Calculated properties

formula; space group; method; calculated Eg^dir [eV]
K6Na6BiAs3; Cm; r²SCAN0; 1.333
Ag2 As1 O4 Y1; No. 10; HSE06; 1.501